First-principles data

Within PBEsol on r²SCAN+rVV10 geometries, a shorted capacitor of wurtzite AlN (0001) between RhAl(110) electrodes (8 cation planes thick, CsCl-type RhAl strained to fit the film, abrupt single-domain model, polarized from bottom to top, with one N moved from the film's outermost layer into the electrode at the bottom interface, one per 83 Å², neutral cell) (remark: not checked against measurements; the electrode is strained by up to 6.4%; an electrode reconstructed) is found to have an energy cost of moving the N atom from the film into the electrode of 2.47 eV. a shorted capacitor of wurtzite Al0.67Sc0.33N (0001) between Rh(111) electrodes (8 cation planes thick, ordered alloy with zigzag chains of the rarer cation, fcc Rh strained to fit the film, abrupt single-domain model, polarized from bottom to top, with one N moved from the film's outermost layer into the electrode at the bottom interface, one per 83 Å², neutral cell) was studied in PBEsol on r²SCAN+rVV10 geometries (remark: not checked against measurements), where its energy cost of moving the N atom from the film into the electrode equals 2.20 eV. Within LDA on r²SCAN+rVV10 geometries, a shorted parallel-plate capacitor made of (0001)-oriented WZ Al0.67Sc0.33N and (001)-oriented, iridium-terminated IrAl electrodes (8 cation planes thick, ordered alloy with zigzag chains of the rarer cation, CsCl-type IrAl strained to fit the film, abrupt single-domain model, polarized from bottom to top, with one N moved from the film's outermost layer into the electrode at the bottom interface, one per 83 Å², neutral cell) (remark: not checked against measurements; the electrode is strained by up to 5.7%) is found to have an energy cost of moving the N atom from the film into the electrode of 3.06 eV. a shorted parallel-plate capacitor made of (0001)-oriented WZ Al0.67Sc0.33N and (001)-oriented, ruthenium-terminated RuAl electrodes (8 cation planes thick, ordered alloy with zigzag chains of the rarer cation, CsCl-type RuAl strained to fit the film, abrupt single-domain model, polarized from bottom to top, with one N moved from the film's outermost layer into the electrode at the bottom interface, one per 83 Å², neutral cell) was studied in LDA on r²SCAN+rVV10 geometries (remark: not checked against measurements; the electrode is strained by up to 5.5%), where its energy cost of moving the N atom from the film into the electrode equals 1.40 eV.